Calculated properties

wurtzite GaN (P63mc), O on N's site next to a vacancy of Ga, charge +1, spin 3/2, about Cs symmetry, nucleus: Ga with 4 N at 1.93 to 1.94 Å, 1.93 Å from the atom with the most spin, mean of 2 alike, the lower in isotropic coupling's size of 2 such
functional: hybrid DFT (HSE06)
remark: a state with opposed spins is lower; the ground state is unsure; the isotropic part lacks core polarization
gallium-69 contact hyperfine constant: -35.3 MHz
b(⁶⁹Ga) (axial hf term, A∥ = a + 2b): -0.34 MHz